Compound, Symmetry, System, Theory, Result
trigonal Ti2HfSiC4 (11-20) surface, P3m1, 5.0 Å thin film, HISS, theoretical band gap 1.5 eV
cubic Hf3N4, I-43d, "Mn_Hf, 16.7% Mn doping", PBEsol, lattice constant a 6.688 Å; mean distance from the doped site to its 8 nearest neighbours 2.291 Å; change in volume per atom 1.221 %